At the SevenNet-l3i5 (machine-learned potential) level, Sn3InO (Pm-3m) (-2% biaxial strain in the (001) plane) shows a strain energy per atom of 2.234 meV per atom and a mean biaxial stress (tension positive) of -0.872 GPa.
According to PET-MAD-S 1.6 (machine-learned potential), La₂W₄SiGe₃C₂ (I4mm) (+0.8% axial strain in the [110] direction) has a strain energy per atom of 1.119 meV per atom and a σ_uniaxial (tensile > 0) of 2.700 GPa.
At the DFT-r2SCAN level, Al₇P₂As₃Sb₂ (R3m) (-3% (101̄0) biaxial strain) shows a strain energy per atom of 20.82 meV per atom and a mean biaxial stress (tension positive) of -4.772 GPa.
According to DFT-r2SCAN, Ruddlesden–Popper Sr₄Ti₃O₁₀ (-1.6% (110) biaxial strain) has a strain energy per atom of 7.080 meV per atom and a mean biaxial stress (tension positive) of -5.780 GPa.